First-principles data

A C atom (bonded to 2 F and C, and to Ir of the surface) of intact adsorbed hexafluorobutadiene on Ir(111)-(2×2) with 0.25 ML of O in fcc sites (coverage 0.98 per nm²) was studied in r2SCAN ΔSCF on r2SCAN+rVV10 geometries (remark: its lab check passed, but had no case like this; at best metastable, as a reacted form is lower; a bond of the surface opens), where its binding energy of the C 1s photoemission line (zero at the Fermi level, calibrated using one measured line) equals 287.62 eV. Within harmonic transition-state theory on r2SCAN+rVV10//rev-vdW-DF2, the reaction NiCp(NO)* → Ni(Cp)* + NO* on Ni-terminated δ-Ni2Si(100) (axes b < a < c) (remark: the same calculation in rev-vdW-DF2 missed its lab check on barriers) is found to have a log10 of the forward rate coefficient in s⁻¹ at 200 °C of 7.0, a log10 of the forward rate coefficient in s⁻¹ at 300 °C of 8.2, a log10 of the forward rate coefficient in s⁻¹ at 400 °C of 9.1, a common logarithm of the rate constant of the back reaction in s⁻¹ per site, at 300 °C and unit coverages of 7.1 and a log10 of the reaction probability per incident gas molecule at 300 °C of 0.0. an Co atom dissolved interstitially in amorphous InGaZnO4 (charge +2, mean over cells' lowest sites) was studied in r²SCAN (remark: this method missed its lab check; a learned potential made the glass), where its nearest-neighbour distance from Co equals 1.93 Å. benzaldehyde adsorbed on Mo(110), with half a layer of O in threefold hollows (2×1) (coverage 0.89 per nm², intact) was studied in rev-vdW-DF2, where its shortest bond from adsorbate O to surface Mo equals 2.10 Å. Within r2SCAN+rVV10//rev-vdW-DF2, the dissociation of adsorbed cyclo[C(CH2CH3)(SiCl3)CHCHCHCH] into adsorbed EtCp and SiCl3 on the Ru/Si-terminated (110) surface of CsCl-type RuSi (remark: not checked against measurements) is found to have a ΔE_r (each adsorbed species calculated separately) of -1.55 eV. The reaction O-SiPh(OMe)2* + H2O → O-SiPh(OH)(OMe)* + MeOH (co-reactant's ligand exchange; following O-H* + SiPh(OMe)3 → O-SiPh(OMe)2* + MeOH; the grafted Si is bonded to one O of the surface) on SiO2(101) surface (α-cristobalite) bearing 4.9 OH/nm² as single silanols (1.63 nm² cell) was studied in transition-state theory on r2SCAN+rVV10 (remark: this method missed its lab check on barriers; a higher saddle may lie on the way), where its log10(rate/s⁻¹) per free site from the gas at 1 Torr, 100 °C equals -4.6, its log10(rate/s⁻¹) per free site from the gas at 1 Torr, 200 °C equals -3.5, its log10(rate/s⁻¹) per free site from the gas at 1 Torr, 300 °C equals -2.9, its log10(rate/s⁻¹) per free site from the gas at 1 Torr, 400 °C equals -2.4, its lg(k/s⁻¹), adsorbed state → TS, at 100 °C equals -3.8 and its lg(k/s⁻¹), adsorbed state → TS, at 200 °C equals -0.7. Within one-shot HSE06 on r2SCAN+rVV10 orbitals and geometries, a free-standing (101) film of 4 cation layers cut from polar orthorhombic (Pca21) Hf0.5Zr0.5O2 (polar axis c, Hf and Zr in alternate planes, bare) (remark: not checked against measurements; the k-mesh can miss a band edge) is found to have an ionization potential (IP) on the positive-polarization side of 6.11 eV, an E_vac − E_VBM at the negative polar surface of 7.05 eV, a P+ surface electron affinity of 1.55 eV, a χ (P⁻ surface) of 2.49 eV and a computed E_gap (counting any surface states) of 4.57 eV. Within ωB97M-V//ωB97X-D3(BJ), gaseous Ir(NH2)3 (name: triamidoiridium) is found to have an Ir 5d contribution to the hole orbital after ionisation without geometry relaxation of 71 %, an Ir 6s contribution to the hole orbital after ionisation without geometry relaxation of 24 %, a N 2p contribution to the hole orbital after ionisation without geometry relaxation of 4 % and a r_rms of the orbital vacated on vertical ionisation of 1.3 Å. Within r2SCAN+rVV10, P21/c ZrO2 with 12.5% of the cations replaced by In, charge-balanced by O vacancies at 3.12% site concentration (stress-free, one quasi-random Zr28In4O62 cell) (remark: not checked against measurements) is found to have an energy referenced to the polar Pca21 structure of -30.2 meV per formula unit. the gas-phase electron-impact dissociative ionization e + CBrI3 → CI3⁺ + Br + 2e was studied in r2SCAN-D4//ωB97X-D3(BJ), where its thermochemical threshold at 0 K equals 9.41 eV. the gas-phase reaction [InH2(OEt)]2 → 2 InH2(OEt) was studied in PBE0-D3(BJ) (remark: not checked against measurements), where its enthalpy change of dissociation at 298 K equals 201.1 kJ/mol and its ΔS(298 K, 1 bar) for the reaction equals 205 J/(mol K). Within r2SCAN+rVV10, h-BN-like Ga0.75Sc0.25N with 2.08% Gd substitution on the cation sublattice, layers constrained to be planar (stress-free, one quasi-random Ga35Sc12GdN48 cell) (remark: not checked against measurements) is found to have a lattice parameter a of 3.431 Å and a lattice constant c of 4.578 Å. The band of the antisymmetric N-H stretch of weakly hydrogen-bonded NH2 bonded to Si (2 modes per cell) at the reacting site before the step N-H* + SiMe2(NMe2)2 → N-SiMe(NMe2)2* + CH4 on β-Si3N4(0001) surface terminated with 6.0 NH2 and 6.0 NH per nm² (1.5 nm² cell) was studied in rev-vdW-DF2 (remark: not checked against measurements), where its per-cell infrared absorption intensity for light polarized normal to the surface equals 7.2 km/mol. Within r2SCAN+rVV10, CoCp(CO)2 adsorbed on bare Ru(0001) (coverage 0.99 per nm², intact) (remark: this method missed its lab check; at best metastable, as a reacted form is lower in r2SCAN+rVV10) is found to have an E_ad (negative values indicate attraction to the surface) of -3.85 eV. The band of the antisymmetric Hf-O stretch of O bonded to four Hf (mixed with the skeletal bend at Hf bonded to two Cl and three O; skeletal bend at Hf bonded to six O; one mode per cell) at the reacting site before the step (O)2HfCl2* + H2O → (O)2HfCl(OH)* + HCl (earlier: HfCl4 binds at O-H and loses Cl as HCl, then the grafted group loses Cl as HCl to another O-H) on hydroxylated m-HfO2(-111) with 2.3 terminal and 2.3 bridging OH groups per nm² (1.3 nm² cell) was studied in GGA-PBEsol (remark: not checked against measurements; less sure, as it couples to atoms that were held), where its per-cell infrared absorption intensity for light polarized normal to the surface equals 1.0 km/mol. Gd-substituted polar orthorhombic ZrO2 with Gd on 6.25% of cation sites and 1.56% of the O sites vacant to compensate it ((001) film at +1% biaxial strain, one quasi-random Zr30Gd2O63 cell, uniform polarization reversal through the tetragonal structure) was studied in r2SCAN+rVV10 (remark: this method missed its lab check; real films switch at far lower fields), where its forward intrinsic coercive field (maximum-slope estimate from the switching path) equals 6.1 MV/cm and its intrinsic E_c from the steepest slope of the path (backward) equals 4.4 MV/cm.